Simulation summary

r2SCAN+rVV10 run on Ni adatom on bare GaAs(110) (remark: the adatom is metastable, as it's lower once it enters or rearranges the surface) finished: distance to the closest Ga atom at the energetically most favorable site = 2.11 Å, adsorption height at the most stable site, measured from the clean surface's topmost atom = 0.73 Å, Bader charge q in the most favorable site = 0.00 e, adatom local spin magnetic moment, magnitude, by Hirshfeld analysis at the energetically most favourable site = 0.00 μ_B
LAK on r2SCAN geometries run on amorphous In-Ga-Zn oxide (In:Ga:Zn = 2:1:2), Zn atom (bonded to 4 O; 2.62 Å from the defect) at an O vacancy with one H 2.3 Å away (charge -1; as H on metal; the missing O was bonded to 2 In and 1 Zn; the metals nearest to the vacant site are In at 1.6 Å, In at 1.8 Å, Zn at 2.3 Å, Zn at 2.8 Å and Zn at 3.3 Å) (remark: such values missed their lab check; a learned potential made the glass; metals trap two of the electrons, and in HSE06 such forms are almost never as stable as charge +1) finished: electric quadrupole interaction constant C_Q(⁶⁷Zn) = -14.4 MHz
r2SCAN on HSE06 geometries run on AlN, hafnium-nitrogen pair (Hf_Al–N_i), charge +1, spin 1/2, about C1 symmetry, nucleus: Al with 4 N at 1.86 to 1.93 Å, 2.35 Å from the atom with the most spin finished: quadrupole coupling constant C_Q(²⁷Al) = 12.2 MHz, integrated spin magnetization in the atom's Voronoi volume = 0.018 electrons
rev-vdW-DF2 run on dissociation of adsorbed HCOOH into adsorbed COOH and H on Ir(211) with 1.6 preadsorbed Cp ligands per nm², simulation cell of 1.82 nm² in the surface plane (remark: this method missed its lab check on clean surfaces' barriers; the clean surface's cell may differ in width; the clean surface's value is doubtful) finished: change in transition-state energy from the clean surface, with both energies relative to the gas = 0.11 eV
LAK on r2SCAN geometries run on indium zinc oxide (amorphous, 2 In per 1 Zn), O atom (bonded to 3 In and 1 Zn at 2.08 to 2.15 Å), pristine structure from quench run 4 (remark: such values missed their lab check; a learned potential made the glass) finished: nuclear quadrupole coupling constant C_Q of ¹⁷O = 2.48 MHz
BEEF-vdW on rescaled rev-vdW-DF2 geometries run on Rh in place of one Ni atom 1.7 Å below the ferromagnetic Ni(100) surface (remark: the same calculation in rev-vdW-DF2 missed its lab check on pure metals) finished: ΔE for host + Rh(s) → host with Rh replacing one Ni + Ni(s, ferromagnetic) = 0.10 eV, segregation energy E_seg with respect to the same type of site at a depth of 5.2 Å (negative if this site is favoured) = -0.01 eV
BEEF-vdW on rescaled rev-vdW-DF2 geometries run on S migration toward the Si/Ti-terminated (210) face of TiSi from just beneath it, axes b < c < a, 1.0 S atoms/nm², from its most stable site 2.15 to 4.3 Å deep to that up to 2.15 Å deep (remark: not checked against measurements; metastable, as a structure with a displaced host atom lies over 1 eV lower; the saddle leads to a state with a displaced host atom; not the effective barrier, as the route passes a lower minimum that would trap the atom) finished: saddle-point energy relative to the initial site, ZPE not included = 0.63 eV
r2SCAN + Landauer transport run on Mo substituting for Al at the Σ5 (310)[001] symmetric tilt grain boundary in θ-CuAl2, areal solute density 1.1 atoms/nm² (remark: this method missed its lab check on pure metals' clean boundaries; may include another fault beside the boundary; may not be converged) finished: additional specific resistance due to the solute = 0.289 fΩ m², AR = 0.791 fΩ m², average electron reflection coefficient = 42.3 %, Landauer conductance per unit area = 0.5344 ×10¹⁵ S/m²
TASK run on interstitial oxygen close to the interface of amorphous Al2O3 with the (001) face of In2O3 in the bixbyite structure, 0.0 Å into the amorphous Al2O3 from interface 2, bonded to 1 Al + 1 In + 1 O at charge +2, bonded to 4 In at charge -2 (remark: one site in one model; one charge is only metastable; the glass itself may hold the carrier; not converged with the cell's size; the same calculation in HSE06 missed its lab check) finished: ε(+2/+1) above E_V of bixbyite In2O3 = 0.22 eV, ε(+2/0) above E_V of bixbyite In2O3 = 0.47 eV
DFT-r2SCAN run on Mo3Si (Pm-3n), N trapped at a vacancy of Mo (remark: not checked against measurements) finished: base-10 logarithm of the number of vacancies per host atom needed to bind half of the nitrogen atoms at 100 °C = -24.5, base-10 logarithm of the number of vacancies per host atom needed to bind half of the nitrogen atoms at 400 °C = -13.8, base-10 logarithm of the number of vacancies per host atom needed to bind half of the nitrogen atoms at 800 °C = -8.8
B3LYP-D4/C-PCM with 12 explicit outer waters run on [Ge(C2H4O2)(OH)3]- (solvent: water), trigonal bipyramidal, singlet, ligand bound by 2 alcohol O; ligand, in any protonation state: ethylene glycol finished: mean bond length from Ge to the ligand's alcohol O = 1.867 Å, mean Ge–OH bond distance = 1.846 Å, count of donated hydrogen bonds to outer-sphere water = 3, number of hydrogen bonds donated to the solute by outer-shell water molecules = 9
DFT-HSE06 run on GaN, calcium-hydrogen pair (Ca_Ga–H_i), charge +1, spin 1/2, about C1 symmetry, nucleus: H with 1 N at 1.02 Å, part of the defect, 4.76 Å from the atom with the most spin finished: A_iso(¹H) = 0.34 MHz, T(¹H) (A∥ = A_iso + 2T) = 0.67 MHz, integrated spin magnetization in the atom's Voronoi volume = 0.000 electrons
B3LYP-D4/C-PCM run on first intermediate in HF-induced Si–O bond rupture in water for a Si(OH)F2–OSiH3 cluster representing SiO2, 6 further explicit waters, etchant at 1 mol/L, associative path; at this point: adduct finished: Si–O(leaving group) distance = 1.665 Å
DD-r2SCAN run on ordered Hf0.5Zr0.5O2 (Pc), nitrogen dopant on an oxygen site, at an O site coordinated by 2 Hf and 2 Zr (mean distance 2.19 Å), magnetic moment 0 μB in charge state +7 and 1 μB in charge state +6, metastable configuration in charge state +6 (remark: it has rearranged away from the named sites; one charge is never the lowest (negative U); an unsure charge correction; a lower structure may be missing; the host also self-traps holes; such barriers missed their lab check, and real ones can be far lower) finished: classical barrier for hole capture at charge state +6 (configuration-coordinate diagram) = 1.89 eV, Marcus barrier height for hole trapping at the defect with charge +6 = 1.93 eV
DD-PBE0 on HSE06 geometries run on bixbyite Y2O3, calcium-germanium pair (Ca_Y–Ge_Y), charge +1, spin 1/2, on the Y site with 6 O at a mean 2.28 Å and the Y site with 6 O at a mean 2.28 Å, about C1 symmetry, nucleus: Y with 6 O at 2.20 to 2.46 Å, 2.23 Å from the atom with the most spin finished: integrated spin magnetization in the atom's Voronoi volume = -0.012 electrons
transition-state theory with Eckart tunneling on PBE0-D3(BJ)//ωB97X-D3(BJ) run on gas-phase oxygen transfer NbHCp2 + N2O → NbH(O)Cp2 + N2 (remark: the same calculation in ωB97M-V missed its lab check on rates; needs a change of spin, so may be far slower; a far lower saddle may exist; overstated, as the saddle lies below the reactants) finished: singlet-channel log₁₀[k_∞(100 °C)/(cm³ molecule⁻¹ s⁻¹)] = -9.8, singlet-channel log₁₀[k_∞(200 °C)/(cm³ molecule⁻¹ s⁻¹)] = -10.6, singlet-channel log₁₀[k_∞(300 °C)/(cm³ molecule⁻¹ s⁻¹)] = -11.2, singlet-channel log₁₀[k_∞(400 °C)/(cm³ molecule⁻¹ s⁻¹)] = -11.6
r2SCAN+rVV10 run on amorphous InGaZnO4 with 6.9 OH per nm², band of the umbrella of SiH3 bonded to O (mixed with the antisymmetric deformation of SiH3 bonded to O; one mode per cell) at the reacting site before the step O-H* + O-SiH3* → (O)2SiH2* + H2 (earlier: SiH3(NiPr2) binds at O-H and loses NiPr2 as HNiPr2), 1.2 nm² cell (remark: not checked against measurements; one small patch, and a learned potential made the glass) finished: IR intensity per cell from the dynamic dipole normal to the surface = 21 km/mol
LAK on r2SCAN geometries run on indium zinc oxide (amorphous, 1 In per 5 Zn), O atom (bonded to 1 In and 2 Zn; to 1 In and 3 Zn without the defect; 2.71 Å from the defect) at an O vacancy holding two H (charge 0; as two H on metals; the missing O was bonded to 4 Zn; nearest metals Zn at 1.7 Å, Zn at 2.0 Å, Zn at 2.1 Å, Zn at 2.6 Å and In at 3.1 Å) (remark: such values missed their lab check; a learned potential made the glass) finished: nuclear quadrupole coupling constant C_Q of ¹⁷O = 3.93 MHz
DFT-r2SCAN run on amorphous phase of In-Ga-Zn-O with 1:2:1 cation stoichiometry, O atom (bonded to 2 In and 2 Zn; 3.10 Å from the defect) at an O vacancy (charge 0; the missing O was bonded to 1 In, 1 Ga and 1 Zn; nearest metals In at 1.3 Å, Ga at 1.7 Å, Zn at 3.2 Å, In at 3.4 Å and Zn at 3.5 Å) (remark: such values missed their lab check; a learned potential made the glass; includes a lasting rearrangement of the glass) finished: nuclear quadrupole coupling constant C_Q of ¹⁷O = 1.88 MHz, EFG asymmetry parameter η = 0.14
r2SCAN on HSE06 geometries run on BN (F-43m), Ti on B's site, charge -1, spin 1, about Td symmetry, nucleus: N with 3 B at 1.49 Å and 1 Ti at 1.89 Å, 1.89 Å from the atom with the most spin, mean of 4 alike finished: ¹⁴N NQCC = -3.22 MHz, integrated spin magnetization in the atom's Voronoi volume = 0.037 electrons
HSE06 ΔSCF on r2SCAN geometries run on indium gallium oxide (amorphous, 2 In per 1 Ga), O atom (of a hydroxyl; neighbours Ga at 1.99 Å (which has 5 O), Ga at 2.01 Å (6 O), In at 2.31 Å (6 O); H at 1.022 Å; 1.02 Å from the defect) at interstitial H (charge +1; as a hydroxyl; nearest metals Ga at 2.4 Å, Ga at 2.4 Å, Ga at 2.4 Å, In at 2.8 Å and In at 2.9 Å) (remark: a learned potential made the glass; without the cell's charged background, about 0.2 eV higher per unit of positive charge) finished: O 1s chemical shift in binding energy, referenced to the average of all O sites in the defect-free film = 1.31 eV
HISS run on Ge dangling bond with mixed back-bonding (two O, one Ge) near GeO2-covered Ge(001), model 2, 1.1 Å into the amorphous GeO2 from interface 1, total charge 0, reaction: Ge-H + H2O → Ge-OH + H2 (remark: one path at one site in one model; an end point may not be fully relaxed; more than one step, with one saddle converged; the path dips below its end; not checked against measurements) finished: reverse barrier = 1.12 eV
r2SCAN+rVV10 run on hydroxylated monoclinic-phase HfO2 (-111), OH site density 2.3 per nm² terminal plus 2.3 per nm² bridging, reaction O-Hf(NMe2)3* + O → O-HfO(NMe2)2* + NMe2 (ligand's substitution by a radical; following O-H* + Hf(NMe2)4 → O-Hf(NMe2)3* + HNMe2; the grafted Hf is bonded to two O of the surface), 1.31 nm² slab cell finished: ZPE(separated products) − ZPE(separated reactants) = -0.11 eV
r2SCAN on r2SCAN+rVV10 geometries run on amorphous La2Hf2O7, reaction La-O + NH3 → La-NH2 + H-O of one molecule with one La-O bond, at one 2.41 Å bond picked for a low transition state and for a low product, with the attacked La bonded to 6 O, and the leaving O to 1 Hf and 2 La at angles of 86° and 117° to the bond (remark: barely checked against measurements; a learned potential made the glass; other bonds change too; probably about 0.2 eV too low, to judge by coupled cluster on molecules; the search is unsure in glasses with a metal; next to no barrier is left with zero-point energy) finished: barrier to reaction from the molecule's energetically most favourable state beside the bond = 0.14 eV
DFT-r2SCAN run on Y-doped polar orthorhombic HfO2 (Pca2₁) with Y on 12.5% of cation sites, compensating vacancies on 3.12% of O sites, and the dopants filling adjacent cation planes normal to b in turn, Hf28Y4O62 cell at zero stress, coherent polarization reversal in which polar layers become spacers and vice versa (remark: not checked against measurements) finished: ferroelectric switching barrier = 57.7 meV per formula unit, ΔE between final and initial polarization states, E_final − E_initial, with dopants kept on their original sites = 32.6 meV per formula unit, spontaneous polarization P_s (half the switched charge along c) = 40.6 μC/cm2
PBEsol on HSE06 geometries run on hexagonal La2O3 (P-3m1), yttrium-vacancy pair (Y_La–Va_O), charge +1, spin 1/2, on the O site with 6 La at a mean 2.73 Å, about Cs symmetry, nucleus: Y with 6 O at 2.19 to 2.61 Å, part of the defect, 3.97 Å from the atom with the most spin finished: integrated spin magnetization in the atom's Voronoi volume = 0.107 electrons
RPBE//rev-vdW-DF2 run on atomic I adsorbed on Rh(111) precovered with 9.9 CO per nm², 1.01 nm² cell (remark: the same calculation in rev-vdW-DF2 missed its lab check on clean surfaces) finished: energy of adsorption (negative = exothermic) = -1.25 eV, change in adsorbate binding energy from the clean surface (positive = weakened, negative = strengthened) = 1.39 eV
DFT-r2SCAN run on Ge, aluminum-antimony pair (Al_Ge–Sb_Ge), defect charge 0, lattice constants taken from experiment (remark: such values missed their lab check; one k-point can split like atoms by about 0.3 eV) finished: mean initial-state Ge 2p binding energy shift of 3 atoms at 3.1 Å from the defect centre, relative to the pristine crystal = -0.48 eV, mean initial-state Ge 2p binding energy shift of 3 atoms at 3.3 Å from the defect centre, relative to the pristine crystal = 0.20 eV, mean initial-state Ge 2p binding energy shift of 5 atoms at 4.2 Å from the defect centre, relative to the pristine crystal = -0.04 eV, mean initial-state Ge 2p binding energy shift of 3 atoms at 5.0 Å from the defect centre, relative to the pristine crystal = -0.08 eV
rev-vdW-DF2 run on clean Si0.5Ge0.5(001)-2×1 slab, band of the wag of SiH2 bonded to two Si (mixed with the twist of SiH2 bonded to two Si; rock of SiH3 bonded to Si; one mode per cell) at the reacting site after the step Si2H6(g) → Si2H5* + H* (at the two atoms of one dimer (bare Si and bare Si)), lateral cell size 2.5 nm² (remark: the product may have lower forms) finished: ω_harm = 657 cm^-1
RPBE//r2SCAN+rVV10 run on Ge(001)-(2×1) with all other surface sites capped by H, reaction NH3(g) → NH2* + H* (dissociative adsorption; NH2 goes to the Ge atom and H to the Sn atom) at the two atoms of one dimer (bare Ge and bare Sn), 2.56 nm² slab cell (remark: r2SCAN+rVV10 missed its lab check on barriers) finished: surface reaction barrier from the adsorbed reactant, E_act = 1.68 eV, transition state energy with respect to the isolated reactants = 1.04 eV, reverse barrier = 1.11 eV
r2SCAN molecular dynamics run on Sb2Te3, recoiling Te atom, tetradymite structure, 6-fold coordinated by Sb, 140-atom supercell at 0 K, r2SCAN+rVV10 lattice constants, recoil ~3° from [11-20] and 45° from a bond direction, impact parameter 0.2 Å with the Te atom 4.3 Å ahead (remark: not checked against measurements; may depend on the cell's size, as an interstitial ended nearer an image of its vacancy) finished: TDE for any surviving defect = 21.6 eV, threshold displacement energy for Frenkel pair formation (not necessarily involving the struck atom) = 21.6 eV
LAK on r2SCAN geometries run on AlP (space group F-43m) doped with 3.8×10²⁰ cm⁻³ O occupying 1.56% of the P sublattice, regular array of uncharged dopant atoms, r2SCAN-optimized cell of the undoped host, site point group 3m, spin-orbit effects omitted (remark: not checked against measurements) finished: oxygen character of the conduction band edge = 1.1 %, CBM exchange splitting ΔE_ex (minority − majority) = -0.060 eV